Simulation summary

amorphous Al2O3 with 7.2 OH per nm², Mo(C6H6)2 adsorbed on a full inhibitor layer of bis(dimethylamino)dimethylsilane (bound by SiMe2(NMe2)2 + H* → SiC4H12N* + C2H7N; 1.8 per nm²), less one molecule per cell,, 1.11 nm² cell by r2SCAN+rVV10 (remark: not checked against measurements; a structure isn't fully relaxed; one patch of a glass that a learned potential made; the slab has a lower form) => energy of molecular adsorption, with negative values meaning bound -1.05 eV
alpha-quartz silicon dioxide, F in an interstitial position, ground-state configuration in each charge state by hybrid DFT (HSE06) (remark: it may have changed its form; not checked against measurements) => formation energy at -2% (001) biaxial strain relative to the unstrained crystal, charge state -1, Fermi level at the valence band maximum 204 meV
monoclinic ZrO2 (P21/c), Cu on Zr's site, charge +1, spin 1, about C1 symmetry, nucleus: Zr with 7 O at 2.07 to 2.19 Å, 4.46 Å from the atom with the most spin by r2SCAN on HSE06 geometries (remark: a lower, rearranged state exists) => atomic spin population (Voronoi partitioning) -0.019 electrons
Mo in place of one Cu atom 5.4 Å below the Cu(100) surface by rev-vdW-DF2 (remark: this method missed its lab check on pure metals) => reaction energy ΔE for host + Mo(s) → Mo-substituted host + Cu(s) 1.70 eV
gas-phase dissociative electron attachment e⁻ + Si(nPr)(OMe)3 → Si(OMe)3⁻ + nPr by PBE0-D3(BJ)//ωB97X-D3(BJ) (remark: not checked against measurements) => thermochemical reaction threshold ΔE(0 K) 2.51 eV
elementary step C2H2* → 2CH* on silicon-terminated IrSi(011) (indexed with b < a < c) by harmonic transition-state theory on RPBE//rev-vdW-DF2 (remark: a much lower path may exist) => log10(kf/s⁻¹) at 200 °C -10.4, log10(kf/s⁻¹) at 300 °C -6.3, log10(kf/s⁻¹) at 400 °C -3.4, log10 of the reverse reaction rate per site in s⁻¹ at unit coverages and 300 °C 6.4, log10 of the reaction probability per gas-surface collision at 300 °C -10.5
unsupported (110) nanosheet comprising 6 cationic layers of t-Hf0.5Zr0.5O2 (P42/nmc), indices based on a 3.6 × 3.6 × 5.2 Å unit cell, layered Hf/Zr ordering, bare surfaces by r2SCAN+rVV10 (remark: not checked against measurements; it may have no barrier to the lower form; only metastable) => mean surface M–(μ_2-O) bond distance 2.04 Å, mean net Bader charge of surface O coordinated to 2 metal atoms -1.27 e, mean surface M–(μ_4-O) bond distance 2.25 Å, mean net Bader charge of surface O coordinated to 4 metal atoms -1.34 e
rutile stannic oxide by PBEsol (partly with r2SCAN force constants) => upper frequency limit of the phonon spectrum 22.0 THz, speed of sound of the slow TA branch averaged over all directions 3.23 km/s, direction-averaged vFT 4.25 km/s, directionally averaged longitudinal sound velocity 7.02 km/s
InGaZnO4 (P2/m), Sb on Ga's site, with its cations ordered, net spin 0 μB at charge +2 and 1 μB at charge +1 by DD-r2SCAN (remark: one charge is never the lowest (negative U); such barriers missed their lab check, and real ones can be far lower) => classical activation energy for hole capture at charge +1, from the CC diagram 0.60 eV
NH adsorbed on Rh(211), slab area 1.07 × 10⁻¹⁴ cm² per cell by r2SCAN+rVV10//rev-vdW-DF2 (remark: the slab's lower magnetic state isn't used) => average formation energy per adsorbate at a coverage of 13.1 nm⁻², relative to gas-phase NH3 and H2 0.42 eV, average formation energy per adsorbate at a coverage of 15.0 nm⁻², relative to gas-phase NH3 and H2 0.52 eV, average formation energy per adsorbate at a coverage of 16.9 nm⁻², relative to gas-phase NH3 and H2 0.67 eV
cubic carborundum (SiC) (F-43m), sheared along [11-2] on (111), cell otherwise free to relax by DFT (r2SCAN) => change in volume when sheared to 21% strain -1.1 %, change in volume when sheared to 24.5% strain -1.6 %, change in volume when sheared to 28% strain -2.1 %, change in volume when sheared to 31.5% strain -2.7 %, change in volume when sheared to 35% strain -3.3 %, change in volume when sheared to 38.5% strain -4.0 %
gaseous IrH(PF3)4, name: hydridotetrakis(trifluorophosphine)iridium by ωB97M-V//ωB97X-D3(BJ) => rms radius of the anion orbital holding the extra electron after geometry relaxation 1.9 Å
BSG oxide with a 4:15 B-to-Si atomic ratio (simulation cell Si30B8O72), reaction Si-O + H2O → Si-OH + H-O of one molecule with one Si-O bond, at a typical Si–O–Si linkage of 140°, breaking bond 1.63 Å, target Si bonded to 4 O, leaving O to 2 Si by transition-state theory on r2SCAN+rVV10 (remark: not checked against measurements; the glass is a bond-switching model; may be several orders of magnitude too high; no tunnelling or back reaction) => log₁₀ k (k in s⁻¹, from the reactant complex, 25 °C) -17.4, common logarithm of the rate per bond in s⁻¹ at sorption equilibrium with 1 bar of gas at 25 °C -17.4
cubic tantalum metal (Ta) (Im-3m), uniaxial tension along [100] superimposed on a constant hydrostatic pressure of 8 GPa, other stress components relaxed, stress and strain relative to the hydrostatic state by DFT (r2SCAN) => [010] lateral strain at a longitudinal tensile strain of 15% -5.0 %, [010] lateral strain at a longitudinal tensile strain of 16.5% -5.4 %, [010] lateral strain at a longitudinal tensile strain of 17.5% -5.8 %, [010] lateral strain at a longitudinal tensile strain of 18.1% -6.0 %, [010] lateral strain at a longitudinal tensile strain of 18.8% -6.2 %, [010] lateral strain at a longitudinal tensile strain of 20% -6.7 %
initially bare monoclinic HfO2 (-111) surface at a HF coverage of 10.7 nm⁻², periodic surface cell, 1.31 nm² in area by r2SCAN+rVV10 (remark: a rebuilt layer, which a real surface needn't reach) => nbb,broken per simulation cell 10
isolated neutral Cr–Ge atom pair, most stable electronic state found within the spin-unrestricted approach by scalar-relativistic r2SCAN => N↑ − N↓ at 1.2 Å separation 4, N↑ − N↓ at 1.3 Å separation 4, N↑ − N↓ at 1.4 Å separation 4, N↑ − N↓ at 1.5 Å separation 4
D513 Ni2Al3(11-20) with one adsorbed O atom per cell, slab cell with in-plane area A = 135 Å^2 by PBEsol + Boltzmann transport (remark: the same calculation in r2SCAN missed its lab check on pure metals) => diffuse scattering fraction 1 - p (0 for specular scattering) 0.387, resistivity increase due to surface scattering times film thickness, per surface, for thick films, averaged over the direction of current flow 10.75 μΩ cm nm, resistivity size-effect coefficient per surface, Δρ × t, thick-film limit, transport along [0001] 12.71 μΩ cm nm, resistivity size-effect coefficient per surface, Δρ × t, thick-film limit, transport along [1-100] 8.79 μΩ cm nm, diffuse scattering cross-section per defect, σ_diff 37.4 Å², increase in ρt over the clean surface, normalized to 1 defect per nm² 10.38 μΩ cm nm
reaction Ru(EtCp)(dmpd)* → Ru(cyclo[C(CH2CH3)CCHCHCH])(dmpd)* + H* on Ru(10-15), dmpd: 2,4-dimethylpentadienyl by rev-vdW-DF2 (remark: this method puts whole depositions too far uphill) => surface reaction energy ΔE, each adsorbate in its own cell -1.60 eV
alpha-Ga2O3 (R-3c), Mo on Ga's site, charge +3, no free-carrier scattering, 1e20 defects/cm³, averaged over directions by HSE06 (partly with r2SCAN force constants) + T-matrix and Boltzmann transport (remark: the same calculation in r2SCAN missed its lab check on dopants that give free carriers; the defect's scattering is probably a little low; the change in the bonds probably reaches beyond the atoms calculated) => lattice thermal conductivity κL at 300 K for a boundary mean free path of 20 nm 4.96 W m⁻¹ K⁻¹, lattice thermal conductivity κL at 300 K for a boundary mean free path of 100 nm 7.20 W m⁻¹ K⁻¹, lattice thermal conductivity κL at 300 K for a boundary mean free path of 1000 nm 10.3 W m⁻¹ K⁻¹
the Σ19 (116)[1-10] symmetric tilt grain boundary in rock-salt TiN by DFT (r2SCAN) (remark: not checked against measurements) => grain-boundary energy γGB 2.495 J/m2, Vxs/A 1.20 Å
Hf0.5Zr0.5O2 (polar orthorhombic, Pca2_1) with Sc on 6.25% of cation sites and O-site vacancies of which 1.56% of O sites are compensating and 3.12% uncompensated, cell relaxed to zero stress, single Hf15Zr15Sc2O61 SQS, all units switched together via the tetragonal structure by DFT (r2SCAN) (remark: the same calculation in r2SCAN+rVV10 missed its lab check; real films switch at far lower fields) => forward intrinsic coercive field (maximum-slope estimate from the switching path) 11.6 MV/cm, backward intrinsic coercive field (maximum-slope estimate from the switching path) 10.3 MV/cm
production of CF3⁻ plus Si(CF3) by dissociative attachment of a free electron to vapor-phase Si(CF3)2 by B2GP-PLYP-D3(BJ)//ωB97X-D3(BJ) (remark: not checked against measurements) => thermochemical reaction threshold ΔE(0 K) 1.21 eV
Si(ads) on Mo5Si3(110) with Si termination, slab area 1.01 × 10⁻¹⁴ cm² per cell by RPBE//rev-vdW-DF2 (remark: not checked against measurements; at best metastable in rev-vdW-DF2; lies above a mixture of thinner and denser layers in rev-vdW-DF2) => average formation energy per adsorbate at a coverage of 15.9 nm⁻², relative to gas-phase SiH4 and H2 0.14 eV
diffusion of the pair of substitutional Ge and a vacancy on Si sites along the Σ5 (310)[001] symmetric tilt grain boundary in diamond-cubic Si, charge 0 by hybrid DFT (HSE06) (remark: not checked against measurements) => migration energy barrier in the [1-30] direction 2.58 eV